Calculated properties

VCoSi in F-43m, -1% biaxial strain in the (001) plane by WC (remark: doubtful) → electron effective mass 0.29 m_e
SiO2 in C2/c, -0.75% biaxial strain in the (001) plane by PBE+D3 → electron effective mass 0.52 m_e [observed: SiO2 (amorphous): electron mass = 0.5 m_e (film, tunnelling effective mass, thermally grown thin oxide, Fowler-Nordheim tunnelling)]